Calculations on O3 Sr1 Ti1 [Pm-3m] (cubic perovskite structure, in shear on (110) along [001], other stresses relaxed) with r²SCAN (remark: in r2SCAN the structure is unstable, or nearly so, even before it's strained) yield a Sr-O bond length (most elongated bond of this type) under a shear strain of 17.5% of 2.839 angstrom, a Sr-O bond length (most elongated bond of this type) under a shear strain of 21% of 2.874 angstrom, a Sr-O bond length (most elongated bond of this type) under a shear strain of 24.5% of 2.916 angstrom, a Sr-O bond length (most elongated bond of this type) under a shear strain of 28% of 2.967 angstrom, a Sr-O bond length (most elongated bond of this type) under a shear strain of 31.5% of 3.024 angstrom and a Sr-O bond length (most elongated bond of this type) under a shear strain of 35% of 3.089 angstrom.